Calculated properties

CH3CH(CH3)OH* dissociation to CH3CH(CH2)OH* and H* on the Rh(111) surface at a Cp precoverage of 1.9 nm⁻², 1.57 nm² cell; rev-vdW-DF2; C-H separation at the saddle point for the dissociating bond: 1.52 Å; magnitude of the imaginary frequency at the transition state in the rigid-slab approximation: 959 1/cm; net atomic Bader charges summed over the adsorbate in the transition state: -0.08 e; E_ZPE(TS) − E_ZPE(IS): -0.17 eV
the reaction CH3OH* → CH2OH* + H* on Ir(111) precovered with 1.9 (Cp) per nm², 1.61 nm² cell; rev-vdW-DF2 (remark: the layer has a lower arrangement that the search missed); C-H separation at the saddle point for the dissociating bond: 1.53 Å; magnitude of the imaginary frequency at the transition state in the rigid-slab approximation: 781 1/cm; net atomic Bader charges summed over the adsorbate in the transition state: 0.03 e; E_ZPE(TS) − E_ZPE(IS): -0.12 eV